Simulation summary

When H interstitial near the SiO<sub>2</sub>–Si(111) interface (on the a-SiO<sub>2</sub> side, 2.0 Å from interface 1, bonds: 1 O at charge +1, 1 Si at charge -1) is calculated with r2SCAN (remark: one site in one model; shallow levels aren't counted; its rebonding leaves an atom further out short of a bond; the defect moves or rebonds away from this site; its depth differs with its charge), the energetically favored charge state with E<sub>F</sub> at the VBM of silicon is 1 e and the q at E<sub>F</sub> = E<sub>CBM</sub> of Si is -1 e.